Computed values

KFeSiO4 in Cc, #9 by r2SCAN+U -> formation energy from the elements -2.43 eV/atom
molybdenum technetium boride MoTc2B2 in C2/m, #12 by GGA-PBEsol -> formation energy from the elements -0.41 eV/atom
bismuth molybdenum sulfide BiMoS3 in P1, #1 by r2SCAN+rVV10 -> formation energy from the elements -0.70 eV/atom
niobium vanadium oxide NbV7O8 in I-42m, #121 by HSE -> formation energy from the elements -2.30 eV/atom
nickel scandium telluride Ni2Sc2Te5 in P2_1/m, #11 by r2SCAN+rVV10 -> formation energy from the elements -0.82 eV/atom
MgIrAs2Se6 in P2_1, #4 by r2SCAN+rVV10 -> formation energy from the elements -0.46 eV/atom
intermetallic LaTi4Pd2 in P4/nmm, #129 by r²SCAN -> formation energy from the elements -0.29 eV/atom
barium titanium oxide BaTi2O4 in C2, #5 by r2SCAN+U -> formation energy from the elements -3.00 eV/atom
copper chromium fluoride Cu3Cr2F17 in P2/c, #13 by r2SCAN+U+rVV10 -> formation energy from the elements -2.09 eV/atom
chromium tungsten oxide Cr4WO12 in C2/c, #15 by r2SCAN+U -> formation energy from the elements -1.97 eV/atom
magnesium vanadium oxide MgV2O3 in C2/m, #12 by HSE -> formation energy from the elements -2.58 eV/atom
scandium tungsten phosphide ScWP2 in P1, #1 by r2SCAN+rVV10 -> formation energy from the elements -0.99 eV/atom
IrVO3 in Pm by r2SCAN+U -> formation energy from the elements -1.72 eV/atom
hafnium platinum carbide Hf3PtC2 in Cmcm, #63 by r²SCAN -> formation energy from the elements -1.03 eV/atom
Hf2Co3As in P63/mmc by r²SCAN -> formation energy from the elements -0.44 eV/atom
intermetallic Ni2Pt7 in P-31m, #162 by r²SCAN -> formation energy from the elements -0.09 eV/atom
sodium strontium phosphide NaSrP in P-62m, #189 by r²SCAN -> formation energy from the elements -0.99 eV/atom
Ga2V3S6 in P-3m1 by r²SCAN -> formation energy from the elements -1.06 eV/atom
Zr3Ta3OsSi2 in P-62m by r²SCAN -> formation energy from the elements -0.57 eV/atom
Sr2TiGeO6 in I4_1/amd, #141 by r²SCAN -> formation energy from the elements -2.97 eV/atom
calcium yttrium iron oxide CaYFeO4 in P4/nmm, #129 by r2SCAN+U -> formation energy from the elements -2.90 eV/atom
Mo3BN5 in P-1, #2 by r²SCAN -> formation energy from the elements -0.59 eV/atom
strontium molybdenum oxide Sr2Mo2O5 in I4/mmm, #139 by r²SCAN -> formation energy from the elements -2.47 eV/atom
La3V4O12 in Pm by r²SCAN -> formation energy from the elements -3.17 eV/atom